Computed values

Task: estimate the r2SCAN+rVV10 result for the reaction O-SiHCl2* + H2O + H2O → O-SiHCl(OH)* + HCl + H2O (co-reactant's ligand exchange; following O-H* + SiHCl3 → O-SiHCl2* + HCl; the grafted Si is bonded to one O of the surface) on α-cristobalite SiO2(101) with 4.9 single silanols per nm² (1.63 nm² cell).
Answer: zero-point correction to the activation barrier (from the adsorbed state) -0.06 eV, zero-point correction to the transition-state energy (relative to the separated reactants) 0.18 eV, zero-point correction to the co-adsorption energy of both molecules before reaction 0.23 eV and zero-point correction to the reaction energy (from the separated reactants to the separated products) -0.02 eV

Task: estimate the r2SCAN+rVV10 result for the reaction CH3* + H* → CH4(g) (recombinative desorption) at two neighbouring rebonded atoms at a step's foot (Si-CH3 and Ge-H) on otherwise Cl-covered Si(001)-2×1 with rebonded SB steps (4.73 nm² cell).
Answer: zero-point correction to the activation barrier -0.12 eV and zero-point correction to the reaction energy (to the separated products) 0.00 eV

Q: What does r2SCAN+rVV10 give for the etch step Cl2(g) → Cl (on a further H) + Cl (on the site's own Si and its neighbour Si), with the surface's Si-Si (the named bond) and Si-H parted, which frees HCl (the first reaction of Cl2 near the Si-Si chain bond of (*Si)(*SiH)SiCl2; once the site has reacted with 1 HCl) on Si(110), with one H on each top Si atom (1.25 nm² cell)?
A: The zero-point correction to the activation barrier (from the adsorbed state) is -0.02 eV, the zero-point correction to the transition-state energy (relative to the separated reactants) is 0.00 eV, the zero-point correction to the adsorption energy before reaction is 0.02 eV and the zero-point correction to the reaction energy (from the separated reactants to the product) is 0.06 eV.

Task: estimate the r2SCAN+rVV10 result for the reaction Si3H8(g) → SiH(SiH3)2* + H* (dissociative adsorption) at the two atoms of one dimer (bare Ge and bare Ge) on Ge(001)-(2×1):H surface, apart from the reacting sites (surface cell area 2.56 nm²).
Answer: zero-point correction to the activation barrier (from the adsorbed state) -0.03 eV, zero-point correction to the transition-state energy (relative to the separated reactants) -0.02 eV, zero-point correction to the adsorption energy before reaction 0.01 eV and zero-point correction to the reaction energy (from the separated reactants to the product) 0.03 eV

Q: What does r2SCAN+rVV10 give for the ligand transfer Cl* + Al(CH3)3 → CH3* + AlCl(CH3)2, which hands CH3 to a top Hf atom (originally bonded to 4 O and 3 Cl) on Cl-terminated (-111) surface of monoclinic HfO2 with 9.2 Cl atoms per nm² (surface unit cell of 1.31 nm²) (remark: includes the strain of a crowded layer)?
A: The zero-point correction to the activation barrier (from the adsorbed state) is 0.07 eV, the zero-point correction to the transition-state energy (relative to the separated reactants) is 0.11 eV and the zero-point correction to the adsorption energy before reaction is 0.04 eV.